{"compound": "Sc-doped polar orthorhombic HfO2 (Pca2₁) with Sc on 6.25% of cation sites and charge-compensating vacancies on 1.56% of O sites", "system": "ε = -1% (biaxial), (111) film, Hf30Sc2O63 SQS supercell, uniform P reversal, spacer and polar layers trading places", "method": "PBEsol", "remark": "the same calculation in r2SCAN+rVV10 missed its lab check; real films switch at far lower fields", "ideal coercive field from the steepest point of the switching energy profile, forward [MV/cm]": 15.3, "E_c,int from the path's maximum slope, backward direction [MV/cm]": 13.3}